scheelite HfGeO4(101) surface, 8.8 Å thick layer / vdW-DF3-opt1 (remark: doubtful: it includes the strain energy of another functional's geometry) / surface energy per unit area: 1.93 J m⁻²
Li4SeO5 in C2/c / SevenNet-l3i5 (machine-learned potential) / formation enthalpy: -1.61 eV/atom
B2 ScPt / hybrid DFT (HSE06) / calculated band gap Eg: 0.00 eV; vs experimental value: band gap 0 eV (CsCl type, a metal, no gap)
TaOI2 in C2/m, sheet, 2 layers / r2SCAN+D3(BJ) / energy of cleavage: 0.27 J m⁻²